First-principles data

[HSE06@PBE] Sr3P4 (Fdd2): calculated minimum vertical band gap = 1.702 eV